Calculated properties

rev-vdW-DF2 predicts that CHCO* dissociation into CH* and CO* on Ir(100) (remark: this method missed its lab check) has an activation barrier from the adsorbed reactant of 0.50 eV.

optB86b-vdW on r²SCAN geometries gives Ga_i migration in tungsten monocarbide (P-6m2, no. 187) (remark: not checked against measurements) a migration barrier (within the (001) plane) of 1.96 eV, a upper bound on the migration barrier (in all three dimensions) of 5.36 eV and a solution energy at the highest saddle (against bulk Ga) of 10.07 eV.

PBE0-D3(BJ)/SMD//B3LYP-D4 gives the aqueous reaction between the HF2⁻ anion and SiF3-C(SiH3)3 (a cluster analogue of SiC or SiCO) that breaks the Si–C linkage (3 further explicit waters, etchant at 1 mol/L, associative path) (remark: this method missed its lab check; rough, as its top isn't a saddle) a Gibbs energy barrier at 25 °C (largest rise from the reactants or any minimum reached first) of 85.3 kJ/mol and a log10 of the Eyring rate per bond in s⁻¹ (25 °C, 1 mol/L of etchant) of -2.1.

RPBE//r²SCAN+rVV10 gives the reaction O-H* + ZnEt2 → O-ZnEt* + C2H6 (first ligand exchange) on hydroxylated rutile-SnO2(110) carrying 4.7 terminal OH nm⁻² and 4.7 bridging OH nm⁻² (1.29 nm² cell) (remark: r2SCAN+rVV10 missed its lab check on barriers; charge probably enters the slab's conduction band, so it's sensitive to the k-mesh and method; sensitive to the slab's thickness; the path was followed in a higher electronic state; the surface has already gained unpaired spins) an activation barrier (from the adsorbed state) of 1.03 eV.